DFT results

PET-OMat-S (machine-learned potential) run on Pu4BiSb3 (#221) finished: formation enthalpy = -0.61 eV per atom
DFT-PBEsol run on BAl4AsSb4 (#44) finished: formation enthalpy = 0.06 eV per atom
SCAN+rVV10 run on Zr2AuAl (#139) finished: formation enthalpy = -0.66 eV per atom
PET-OMat-S (machine-learned potential) run on In2Au4SbBi (#69) (remark: doubtful: it relaxed to a cell whose proportions differ from the given one's by over 8%) finished: formation enthalpy = -0.09 eV per atom
LAK run on Mg2Zn3SSe4 (#160) (remark: doubtful: it includes the strain energy of another functional's geometry) finished: formation enthalpy = -1.13 eV per atom
SCAN run on Mg3SnSi2O8 (C2/m) (remark: doubtful: it includes the strain energy of another functional's geometry) finished: formation enthalpy = -2.67 eV per atom
DFT-HSE06 run on MgCd2HgTe4 (#156) finished: formation enthalpy = -0.62 eV per atom
DFT-r2SCAN run on MgCd5ZnTe7 (#160) finished: formation enthalpy = -0.62 eV per atom
DFT-HSE06 run on SrCaFeSnO6 (F-43m) (remark: doubtful: it includes the strain energy of another functional's geometry) finished: formation enthalpy = -2.07 eV per atom
PBE+U run on Cs2KNi2F7 (#139) finished: formation enthalpy = -2.69 eV per atom
PET-OMat-S (machine-learned potential) run on CuInSnSe4 (#74) finished: formation enthalpy = -0.37 eV per atom
DFT-HSE06 run on In5P2Sb3 (#71) (remark: doubtful: it includes the strain energy of another functional's geometry) finished: formation enthalpy = 0.02 eV per atom
rVV10 run on TiSnTaSe6 (#156) finished: formation enthalpy = -0.66 eV per atom
PBEsol+D3(BJ) run on SnH3BrClF (Pnma) (remark: doubtful: it includes the strain energy of another functional's geometry) finished: formation enthalpy = -0.39 eV per atom
DFT (LDA) run on TiRu2Ni (#123) finished: formation enthalpy = -0.31 eV per atom
vdW-DF run on MgZr2ScRu2 (#139) (remark: doubtful: it includes the strain energy of another functional's geometry) finished: formation enthalpy = -0.46 eV per atom